Simulation summary

Task: estimate the PBEsol ΔSCF on r2SCAN geometries result for W on the Mo site in 2H-molybdenum disulfide (2H polytype, at the measured lattice, charge 0, atom: Mo with 6 S at 2.40 to 2.41 Å, 3.2 Å from the defect) (remark: such values missed their lab check, which had only other elements).
Answer: Mo 3d core-electron binding energy shift (ΔCEBE) relative to the pristine lattice -0.01 eV